1. gaseous SiCl3(NSi2H6), name: trichloro(disilylamino)silane: PBE0-D3(BJ)//ωB97X-D3(BJ) (remark: not checked against measurements) vertical ionization energy 9.90 eV, adiabatic ionization energy 9.36 eV, adiabatic electron affinity 0.63 eV, anion vertical detachment energy 2.90 eV
2. interstitial H in a non-crystalline In-Ga-Zn mixed oxide (In:Ga:Zn = 10:1:1 by moles of metal), averaged over sites: HSE06 (remark: a learned potential made the glass; not checked against measurements; in r2SCAN it would probably ionise first at some sites) lowest single-hop barrier (charge -1, H moves among the metals) 0.84 eV
3. NH₃* on Al/Rh-terminated RhAl(110), in-plane cell area 1.01 nm²: optB88-vdW//rev-vdW-DF2 (remark: not checked against measurements) mean adsorption energy per adsorbate (negative if bound) (1.0 per nm²) -0.87 eV, mean adsorption energy per adsorbate (negative if bound) (2.0 per nm²) -0.81 eV, mean adsorption energy per adsorbate (negative if bound) (3.0 per nm²) -0.72 eV, mean adsorption energy per adsorbate (negative if bound) (4.0 per nm²) -0.67 eV, mean adsorption energy per adsorbate (negative if bound) (4.9 per nm²) -0.60 eV
4. antipolar orthorhombic (Pbca) ZrO2 with Sb on 12.5% of the cation sites and compensating vacancies on 3.12% of the O sites, stress-free, one quasi-random Zr28Sb4O62 cell: r2SCAN+rVV10 volume per cation site 34.38 Å³
5. F⁻-induced Si–N bond scission in Si(NH₂)₂F-NH₂ (a cluster representing silicon nitride) in water, 3 added explicit waters, c(etchant) = 1 mol/L, along the associative path: ωB97M-V/SMD//B3LYP-D4 (remark: this method missed its lab check) Gibbs energy of the reactant complex relative to the separated reactants (25 °C) 37.0 kJ/mol, Gibbs energy of the first transition state relative to the separated reactants (Si-O forms, 25 °C) 67.5 kJ/mol, Gibbs energy of the first intermediate relative to the separated reactants (adduct, 25 °C) 54.8 kJ/mol, Gibbs energy of the second transition state relative to the separated reactants (2 H transfers, 25 °C) 74.7 kJ/mol, Gibbs energy of the second intermediate relative to the separated reactants (adduct, 25 °C) -8.1 kJ/mol, Gibbs energy of the third intermediate relative to the separated reactants (adduct, 25 °C) -3.5 kJ/mol
6. amorphous Si3N4 with 4.3 NH2 and 4.3 NH per nm², MoO2Cl2 adsorbed on a full inhibitor layer of pinacolborane (bound by HBpin + H* → BC6H12O2* + H2; 1.7 per nm²), less one molecule per cell,, 1.16 nm² cell, gas at 10 Pa: transition-state theory on rev-vdW-DF2//r2SCAN+rVV10 (remark: not checked against measurements; one patch of a glass that a learned potential made; the slab has a lower form; with estimated vibrations) log10 of the equilibrium fractional coverage by the intact molecule, ignoring reactions (400 °C) -3.5
7. reaction 2/3 Al(CH3)3(g) + MoI4(g) → Mo(s) + 2/3 AlI3(g) + 2 CH3I(g): ωB97M-V with measured sublimation enthalpies (remark: this method missed its lab check) reaction enthalpy at 298 K -1.94 eV
8. the gas-phase oxidative addition Ir(C2H4)(acac) + H2 → IrH2(C2H4)(acac), acac: acetylacetonate: ωB97X-D3(BJ) Hirshfeld charge on the Ir in the first reactant 0.18 e, H-H distance (reacting bond in the second reactant) 0.76 Å, H-H Mayer bond order (reacting bond in the second reactant) 1.00
9. a 3-atom Mo cluster on bare RuAl(110), lowest form found, unreacted with the surface: RPBE (remark: the same calculation in r2SCAN+rVV10 missed its lab check) binding energy per atom against isolated adatoms (positive if bound) 0.28 eV, energy to detach one atom as an isolated adatom 0.72 eV, energy per atom relative to the bulk metal 1.13 eV, binding energy per atom against free atoms (positive if bound) 4.53 eV
10. amorphous InGaZnO₄ generated with a cooling rate of 270 K/ps, O atom (bonded to 1 In, 1 Ga and 1 Zn; 3.41 Å from the defect) at interstitial H (charge +1; as a hydroxyl; nearest metals Ga at 2.4 Å, Zn at 2.4 Å, Zn at 2.6 Å, Zn at 2.9 Å and Zn at 3.2 Å): r2SCAN (remark: not checked against measurements; a learned potential made the glass; without the cell's charged background, about 0.2 eV higher per unit of positive charge; with the core hole its sign may differ) initial-state O 1s binding-energy shift (relative to its element's mean in the defect-free film) -0.18 eV, initial-state O 1s binding-energy shift (relative to the same atom without the defect) 0.07 eV
11. asymmetric 43.2° grain boundary (5 -8 4)/(-10 -2 1) (Σ35) in CsCl-type IrAl: PBEsol + Landauer transport (remark: the same calculation in r2SCAN missed its lab check on pure metals' clean boundaries; a form of nearly equal energy has another resistance; may not be converged) specific resistance 6.72 fΩ m², mean electron reflection probability (incident from the (5 -8 4) grain) 68.3 %, mean electron reflection probability (incident from the (-10 -2 1) grain) 69.6 %, Landauer conductance per area 0.1026 ×10¹⁵ S/m²
12. Al_Hf–V_O pair at the 180° domain wall lying in the (010) plane of the polar o-phase (Pca2₁) of Hf₀.₅Zr₀.₅O₂, with the tetragonal pattern reversed and the polar layers in register, which is locally Pbca, cations ordered in planes that alternate along c, charge +1, defect at (0, 0, 0) and (-0.25, -0.25, -0.25) of the non-polar parent's cell, 3-fold O site, one defect per 53 Å² of wall: PBEsol on r2SCAN+rVV10 geometries (remark: not checked against measurements; the defect partly reverses its neighbours; the defect changes its form as the wall passes; the defect's form is only metastable; uncorrected for its images' field, which can attract the wall) size of its energy difference between the two domains 0.255 eV
13. Al₂O₃/SiO₂ gate stack on Si(001), O atom (bonded to 2 Si at 1.61 to 1.67 Å with an angle of 139°; 1.6 Å from the defect's centre; at the Si/SiO2 interface at the channel's lower face) at a Si dangling bond (backed by two Si and one O) (charge +1; 0.9 Å into the Si from the Si/SiO2 interface at the channel's lower face) in a stack: HSE06 ΔSCF (remark: atoms' shifts narrowly missed their lab check; one small model of the interface) core-level O 1s binding-energy shift (relative to the mean line inside the amorphous SiO2 on the channel's upper face without the defect) -0.50 eV
14. α-quartz silicon dioxide (P3₂21, no. 154), Fe substituting for Si, spin magnetic moments of 4 and 5 μB in charge states 0 and -1, respectively, metastable in charge state -1: HISS (remark: this method missed its lab check) transition level above valence band (0/-1) 2.58 eV, transition level below conduction band (0/-1) 6.39 eV
15. HfZrO4 (Cmmm), F on O's site, on the 4g site with 1 Hf + 2 Zr neighbours at a mean 2.10 Å: r2SCAN with HSE06 band edges + a polaron self-interaction correction (remark: such peaks were too low in GaN; this method missed its lab check on levels) emission peak if radiative (hole capture at charge 0) 3.76 eV
16. monoclinic hafnium dioxide (P2₁/c, no. 14), Mo substituting for Hf, total magnetic moment 0 μB for q = +2 and 1 μB for q = +1: HSE06 + one-dimensional multiphonon theory (remark: the host also self-traps holes; other routes probably dominate; depends on where the coupling is taken; such values missed their lab check badly, and real capture can be far faster) direct multiphonon capture cross-section at 300 K (hole capture at charge +1) 6.2e-23 cm², direct multiphonon capture cross-section at 150 K (hole capture at charge +1) 3.2e-24 cm², direct multiphonon capture cross-section at 450 K (hole capture at charge +1) 4.5e-22 cm², direct multiphonon capture coefficient at 300 K (hole capture at charge +1) 4.1e-16 cm³/s, activation energy of the capture cross-section near 300 K (hole capture at charge +1) 0.12 eV
17. C2H4 adsorbed on bare Co(0001), coverage 1.19 per nm², intact: RPBE (remark: the same calculation in r2SCAN+rVV10 missed its lab check) adsorption energy (negative if bound) -0.26 eV
18. Pd₅Sr (P6/mmm, no. 191): r2SCAN + Boltzmann transport (remark: this method missed its lab check) phonon-limited resistivity at 373 K (along a) 28.1 μΩ cm, phonon-limited resistivity at 373 K (along c) 21.8 μΩ cm, phonon-limited resistivity at 373 K (averaged over directions) 25.7 μΩ cm
19. pristine TiN(100), reaction AlHMe2 → AlMe2* + H* (AlHMe2 = hydridodimethylaluminium), A = 1.16 nm² per cell: r2SCAN+rVV10 (remark: not checked against measurements; a structure isn't fully relaxed) reaction energy (from the separated reactants to the adsorbed products) -1.10 eV
20. gaseous GaMe(OH)2, name: dihydroxo(methyl)gallium: binary-encounter-Bethe (BEB) theory on Hartree-Fock orbitals with an ωB97M-V threshold (remark: not checked against measurements) total electron-impact ionization cross section at 12 eV 0.0820 Å², total electron-impact ionization cross section at 15 eV 0.610 Å², total electron-impact ionization cross section at 20 eV 2.41 Å², total electron-impact ionization cross section at 30 eV 5.23 Å², total electron-impact ionization cross section at 50 eV 7.93 Å², total electron-impact ionization cross section at 70 eV 8.80 Å²
21. amorphous multicomponent oxide with In, Ga and Zn cations in a mole ratio of 1:4:1, O atom (bonded to 2 Ga and 1 Zn; 2.64 Å from the defect) at interstitial H (charge +1; as a hydroxyl; nearest metals In at 2.4 Å, Ga at 2.5 Å, Ga at 2.6 Å, Ga at 2.8 Å and Ga at 3.0 Å): r2SCAN (remark: such values missed their lab check; a learned potential made the glass) quadrupole coupling C_Q of ¹⁷O 5.14 MHz, field-gradient asymmetry η 0.58
22. AbBcA BaCcB-stacked α-In₂Se₃ bilayer with the fourfold-coordinated sides facing outward, under +2% biaxial strain, stacking listed bottom to top, anions in uppercase: rev-vdW-DF2 with spin-orbit coupling (remark: not checked against measurements) calculated band gap 0.27 eV
23. (010) 180° domain wall in orthorhombic Pca21 Hf₀.₉₄₄Ti₀.₀₅₆O₂, tetragonal mode unchanged in sign across the wall, no offset between polar layers, one random occupation of a 216-site cell: LDA on r2SCAN+rVV10 geometries (remark: not checked against measurements) wall energy 402 mJ/m², mean barrier for the wall to move one step, held flat (with oxygen staying in its cation tetrahedron) 66 mJ/m²
24. free pair of neutral sulfur atoms, lowest state found, referenced to the free atoms: scalar-relativistic LDA (remark: not checked against measurements) interaction energy (0.15 Å apart) 9241.6 eV, interaction energy (0.2 Å apart) 5326.5 eV, interaction energy (0.25 Å apart) 3344.8 eV, interaction energy (0.3 Å apart) 2267.6 eV, interaction energy (0.35 Å apart) 1647.1 eV, interaction energy (0.4 Å apart) 1196.1 eV